DFT results

PBEsol gives a two-dimensional crystal of S2Se2SnTa a WF of 5.35 eV.

PBE gives a (101)-oriented surface of tetragonal As2Fe2Sr [I4/mmm, #139] (3.7 Å film) (remark: doubtful) an electron affinity of 4.14 eV.

PBEsol gives monoclinic AlAs5Ga4 [Cm, #8] (remark: doubtful: it relaxed to a cell whose proportions differ from the given one's by over 8%) a transverse wave speed cT in a polycrystalline solid of 2.901 km s⁻¹ and a Debye temperature from elastic constants of 337.4 K.

optB88-vdW gives a sheet of ZrSnSe4 [P2/m] (2 layers) a DOS near EF (about ±0.2 eV) of 0.227 states/eV per atom.